DFT results

InAlP2 (P-4m2), interstitial W; HSE06; distance between W and its nearest neighbor P in the +3 charge state: 2.39 Å; distance between W and its nearest neighbor P in the +2 charge state: 2.62 Å; distance between W and its nearest neighbor Al in the +1 charge state: 2.57 Å; distance between W and its nearest neighbor Al in the 0 charge state: 2.56 Å